| crystal | space group | case | lab value | theory | remark | result |
|---|---|---|---|---|---|---|
| Li2CoSi3 | P63/mmc | (11-20) surface, no spin | - | r2SCAN | - | surface energy γ 1.13 J m⁻² |
| LiAgSn$_2$Si$_3$As$_6$ | I222 | - | - | r2SCAN+rVV10 | - | cell volume per atom 23.3 Å^3/atom |
| Co2NiB | Pnma | (121) surface | - | r2SCAN | - | workfunction 4.81 eV |
| CuTa$_4$Te$_4$ | Pbam | - | - | r2SCAN | - | rms Fermi velocity 2.01 10⁵ m/s; unscreened plasma frequency along a 0.89 eV; ħω_p,b 1.06 eV; unscreened plasma frequency along c 3.23 eV; ratio of the largest to the intermediate plasma frequency (r2SCAN) 3.1 |
| Sr$_2$EuMgSi$_2$O$_8$ | P2$_1$/c | temperature: 300, mass of: Eu, mass: 87.6 | - | Boltzmann equation in r2SCAN, with Eu's mass set to 87.6 | without scattering by spins | κ$_L$ along b at room temperature (r2SCAN, phonon BTE, modified mass for one element) 1.68 W/m·K; r²SCAN Boltzmann transport lattice thermal conductivity κ$_{lat}$ along c at room temperature with an artificial mass for one element 1.61 W/m·K |
| LiBe$_2$AlS$_4$ | P2$_1$/c | - | - | r2SCAN | - | shear elastic modulus 39 GPa; E 98 GPa |
| LiAlS$_2$ | P$\bar{4}$m2 | temperature: 300 | - | Boltzmann equation in r2SCAN | - | orientationally averaged κ$_{lat}$ at room temperature from r2SCAN 37.5 W/m·K; r2SCAN BTE phonon thermal conductivity κ$_{ph}$ in the direction of poorest heat conduction at room temperature 17.91 W/m·K; r2SCAN Boltzmann-transport lattice thermal conductivity anisotropy (highest/lowest direction) at room temperature 2.64; average phonon linewidth-to-frequency ratio at room temperature from the Boltzmann transport equation with r2SCAN 0.65 %; r2SCAN BTE coherent share of κ$_{lat}$ at room temperature 0.17 % |
| BiZnO$_3$ | R3 | - | - | r2SCAN | - | incompressibility 131 GPa |
| Nd$_{14}$Cu$_2$P$_6$S$_7$ | Pmmm | - | - | r2SCAN | - | formation energy from the elements -1.88 eV/atom |
| NaNbO$_2$F$_2$ | P2$_1$ | - | - | r2SCANh | - | calculated energy band gap 4.41 eV |
| W$_2$Mo$_2$P$_3$Te$_2$ | R3m | - | - | r2SCAN+D4 | - | magnetic moment per atom 0.00 μ_B/atom |
| Be$_2$PdSe$_3$ | P4$_2$/mmc | temperature: 300 | - | r2SCAN | - | κ$_L$ along c at room temperature (r2SCAN-BTE) 11.68 W/m·K |
| DyScRhAg | F$\bar{4}$3m | - | - | PBEsol | 4f moments left out | magnetic moment per atom 0.00 μ_B/atom |
| Ti$_2$PoO$_6$ | C2/c | - | - | r2SCANh | - | optical permittivity ε$_{opt}$ 5.96; frequency of the lowest-lying optic mode at the zone centre 32 cm⁻¹; maximum phonon frequency ω$_{max}$ at Γ (with NAC) 853 cm⁻¹ |
| Zn$_8$Si$_{18}$O$_{41}$(BO$_3$)$_2$ | P1 | - | - | HSE06 | - | calculated minimum direct band gap 5.59 eV |
| RhPtSb | Pnma | - | - | r2SCAN+rVV10 | - | formation energy from the elements -0.31 eV/atom |
| Bi$_2$CdS$_4$ | R$\bar{3}$m | - | - | r2SCAN+D4 | - | magnetic moment per atom 0.00 μ_B/atom |
| AlSb | Pm$\bar{3}$n | - | AlSb (zincblende, F-43m): formation enthalpy = -50.4 kJ/mol (298.15 K) | r2SCAN | - | formation energy from the elements -0.08 eV/atom |
| La$_3$MgSb$_5$ | P6$_3$/mcm | - | - | r2SCAN | - | ρ 6.75 g/cm³; E$_{hull}$ (compound itself excluded from the hull) 82 meV atom⁻¹; cohesive energy of the solid 3.97 eV/atom; N(E$_F$) 0.60 per eV per atom |
| NaSnS2 | Fd-3m | - | - | r2SCAN+rVV10, from the Fermi surface | - | average plasma frequency ω$_p$ 2.94 eV |
| Cs$_3$KHf$_2$O$_6$ | P6$_3$/mcm | - | - | DD-r2SCANH with spin-orbit coupling | - | bandgap difference (lowest direct − fundamental, DD-r2SCANH) 0.34 eV |
| AlSeBr | P3m1 | - | - | r2SCAN+rVV10 | - | shear elastic modulus 14 GPa; E 35 GPa |
| In4S3 | Pnnm | - | - | r2SCAN | - | shear elastic modulus 18 GPa; E 44 GPa |
| Be$_3$WN$_4$ | P$\bar{4}$3m | temperature: 300 | - | r2SCAN | - | κ$_L$ along c at room temperature (r2SCAN-BTE) 54.47 W/m·K |
| 2H-WTe$_2$ | - | - | - | r2SCAN+rVV10 | with spin-orbit coupling | E$_{hull}$ (compound itself excluded from the hull) 43 meV atom⁻¹ |
| ZnAlON | R3m | temperature: 300, grain: 20, mass of: Al, mass: 69.7 | - | Boltzmann equation in PET-MAD, on a structure that the potential relaxed and DFT didn't, with Al's mass set to 69.7 | - | κ$_{ph}$,avg (grain size 20 nm, T = 300 K, MLIP-BTE, mass of one species changed) 12.52 W/m·K |
| BeSnP$_2$ | Pna2$_1$ | - | - | Boltzmann equation in r2SCAN | - | r2SCAN BTE coherent share of κ$_{lat}$ at room temperature 0.27 %; r2SCAN Boltzmann-transport lattice thermal conductivity anisotropy (highest/lowest direction) at room temperature 1.05; r2SCAN BTE phonon thermal conductivity κ$_{ph}$ in the direction of poorest heat conduction at room temperature 31.22 W/m·K; average phonon linewidth-to-frequency ratio at room temperature from the Boltzmann transport equation with r2SCAN 0.28 %; directionally averaged lattice thermal conductivity κ$_L$ at room temperature from the r2SCAN phonon BTE 31.81 W/m·K; isotropically averaged lattice contribution to the thermal conductivity for a crystallite size of 20 nm at room temperature (DFT, r2SCAN) 3.32 W/m·K |
| V$_2$O$_5$ | P6/mmm | - | V2O5 (Pmmn): band gap = 2.3 eV | HSE06 | - | calculated energy band gap 1.20 eV |
| Sr$_2$Sb$_2$O$_7$ | Fd$\bar{3}$m | - | - | HSE06 | - | calculated minimum direct band gap 0.10 eV; ρ 5.98 g/cm³; E$_{hull}$ (compound itself excluded from the hull) 88 meV atom⁻¹ |
| Sn2Ge3Te5 | R3m | temperature: 300 | - | r2SCAN+rVV10 | - | κ$_L$ along c at room temperature (r2SCAN-BTE) 1.15 W/m·K |
| Li$_2$In$_2$AlGe$_2$As | Imm2 | - | - | r2SCAN | - | cell volume per atom 21.6 Å^3/atom |
| CrVO$_4$ | Imma | - | - | r2SCAN+U | - | lowest optic-mode frequency ω$_{opt}$,min 131 cm⁻¹ |